{"formula": "ScTaS₂Te₂", "sg": "P3m1", "xc": "PBE+D3(BJ)", "mean density of states in a window of roughly ±0.2 eV centred on E_F [states/eV per atom]": 0.666}